First-principles data

PBEsol gives a Be_Ga center in monoclinic gallium oxide (charge state q = +1, on a Ga lattice site with tetrahedral coordination) a Be-O bond length (2 nearest O atoms) of 1.59 angstrom, a Be–O stretching force constant for the 2 nearest O neighbors of 9.1 eV/Å², a Be–O distance (3rd to 4th nearest O atoms) of 1.67 angstrom and a Be–O stretching force constant for the 3rd to 4th nearest O atoms of 5.4 eV/Å².